{"compound": "PtCoO2", "space_group": "R-3m", "system": "(11-20) surface, 4.2 Å film", "method": "r²SCAN", "DOS near E_F (about ±0.2 eV) [states/eV per atom]": 0.564}
{"compound": "LaBi3", "system": "(111) film, about 9 Å thick", "method": "PBE", "remark": "doubtful", "DOS near E_F (about ±0.2 eV) [states/eV per atom]": 0.553}